| crystal | symmetry | theory | remark | ε_∞ | measured |
|---|---|---|---|---|---|
| C | Fd-3m, #227 | r2SCAN | a coarse k-mesh leaves it low | 5.8 | electronic permittivity = 5.85 (diamond, square of refractive index) |
| ZnO | P63mc, #186 | r2SCAN | a coarse k-mesh leaves it low | 4.3 | ZnO (2H, P63mc): electronic permittivity = 3.72 |